Calculated properties

According to r2SCAN+U+rVV10, Cu2FeCl6 in P-1 has a hole effective mass m<sub>h</sub>* at 3° from [100] of 1.8 m_e, an effective mass of holes at 18° to the ac-plane normal of 30 m_e and a m* of holes at 19° from the normal to (001) of 50 m_e.

At the r2SCAN+U level, Fr<sub>2</sub>KNiF<sub>6</sub> in I4/mmm shows a m<sub>h</sub>* along c of 2.0 m_e.

According to r2SCAN+rVV10, K<sub>2</sub>TeS<sub>4</sub> in C2/m has a m<sub>h</sub>* along c of 0.69 m_e, a hole effective mass along [010] of 0.92 m_e and an effective hole mass m<sub>h</sub> along the reciprocal axis a* of 4.0 m_e.

According to r2SCAN+rVV10, K<sub>2</sub>PaUS<sub>6</sub> in P4/mmm has a m<sub>h</sub> (∥ ab) of 0.57 m_e and a m<sub>h</sub>* along c of 0.74 m_e.

According to r2SCAN+U, FeInF<sub>6</sub> in R-3 has a m<sub>h</sub> (∥ ab) of 2.3 m_e and a m<sub>h</sub>* along c of 1.6 m_e.

At the r2SCAN+rVV10 level, C<sub>10</sub>H<sub>11</sub>N<sub>3</sub>O<sub>3</sub> in P-1 shows a hole effective mass m<sub>h</sub>* at 7° from [100] of 3.6 m_e, a hole effective mass along a direction 8° from [01−1] of 6.5 m_e and a hole effective mass along a direction 22° from [111] of 23 m_e.

According to r2SCAN+rVV10, Ga<sub>3</sub>AsSe<sub>3</sub> in Cm has a hole effective mass along [010] of 0.30 m_e, a [10−1] hole mass of 3.3 m_e and a m* of holes at 24° from the normal to (001) of 4.5 m_e.

At the r2SCAN+rVV10 level, NaScPuBr<sub>6</sub> in P-31c shows a m<sub>h</sub> (∥ ab) of 10 m_e.

According to r2SCAN, Li8NpSe6 in R-3 has a m<sub>h</sub> (∥ ab) of 7.4 m_e and a m<sub>h</sub>* along c of 4.2 m_e.

According to r2SCAN, Ca<sub>2</sub>WN<sub>3</sub> in P-1 has a hole effective mass at 15° from the a* axis of 1.1 m_e, a hole effective mass m<sub>h</sub>* at 15° from [001] of 3.5 m_e and an effective mass of holes at 17° to the ac-plane normal of 10 m_e.

At the r2SCAN+U level, Sr7Mn4O12 in P21/c shows a m<sub>h</sub>* along c of 1.5 m_e and an effective hole mass m<sub>h</sub> along the reciprocal axis a* of 5.7 m_e.

According to r2SCAN, InCrO4Cl in C2/m has a hole effective mass along [010] of 1.7 m_e, a hole effective mass m<sub>h</sub>* at 2° from [100] of 4.5 m_e and a m* of holes at 2° from the normal to (001) of 17 m_e.

At the r2SCAN+rVV10 level, KLuGeSe3 in P21/m shows a hole effective mass along [010] of 0.40 m_e, a hole effective mass along a direction 2° from [101] of 1.1 m_e and a hole effective mass along a direction 13° from [10−1] of 12 m_e.

At the r2SCAN level, SrHfN<sub>2</sub> in I-42d shows a m<sub>h</sub> (∥ ab) of 1.1 m_e and a m<sub>h</sub>* along c of 5.6 m_e.

According to r2SCAN+U, ZnMoF<sub>6</sub> in P-31c has a m<sub>h</sub> (∥ ab) of 13 m_e and a m<sub>h</sub>* along c of 22 m_e.

According to r2SCAN+rVV10, Ag<sub>2</sub>Cu<sub>2</sub>Cl<sub>5</sub> in P2<sub>1</sub>/m has a hole effective mass along [010] of 0.74 m_e, a hole effective mass m<sub>h</sub>* at 9° from [100] of 2.8 m_e and a m* of holes at 9° from the normal to (001) of 9.9 m_e.